crystal  case  theory  remark  spin-up resistance-area product [fΩ m²]  RA_↓ [fΩ m²]
Mn at the Σ3(112)[1-10] symmetric tilt GB in fcc Rh  on Rh sites, solute coverage 2.83 atoms/nm²  r²SCAN + Landauer transport  this method missed its lab check on pure metals' clean boundaries; the solute hardly binds there; the solute's site lies off the boundary plane; what a magnetic solute adds depends strongly on the functional; may not be converged  0.913  1.00